With DFT (LDA), we obtain for In4PAs2Sb [Amm2] a mean atomic volume of 28.0 A^3/atom.
Calculations on Al3PAs2 [I-4m2] with DFT-PBEsol yield a calculated minimum direct band gap of 1.703 eV.
With PBE+D3(BJ), we obtain for ZnSn7O8 [Pmm2] (-1% (001) biaxial strain) an orientationally averaged effective hole mass (harmonic average) of 1.809 m_e, a strain energy per atom of 1.958 meV per atom and an average in-plane normal stress (+ tensile, − compressive) of -1.630 GPa.
Calculations on ordered Hg0.25Zn0.75Te [P3m1] with DFT-r2SCAN yield an elastic constant C33 of 96.08 GPa, an elastic constant C44 of 17.70 GPa, a Poisson's ratio ν_H in the Hill approximation of 0.300, a longitudinal acoustic velocity (polycrystalline average) of 3.447 km/s, an aggregate shear-wave velocity V_S of 1.841 km/s and a Θ_D (elastic) of 196.9 K.
With DFT-PBEsol, we obtain for Ag5LaBa2Te6 [C2/m] a mean atomic volume of 29.6 A^3/atom.
With GFN1-xTB (tight binding), we obtain for CSi3 [P-4m2] a G_VRH of 67.28 GPa, a modulus of elasticity (Hill average) of 171.9 GPa, an elastic constant C11 of 221.2 GPa, an elastic constant C12 of 73.89 GPa, an elastic constant C13 of 94.65 GPa and an elastic constant C33 of 192.3 GPa.
With DFT-PBEsol, we obtain for Mn2ZnAl [P4/mmm] (+1.5% shear strain between [110] and [001]) a net magnetic moment μ of 1.25 μ_B/atom.
With DFT-PBEsol, we obtain for NbHfCN [R3m] a mean atomic volume of 11.3 A^3/atom.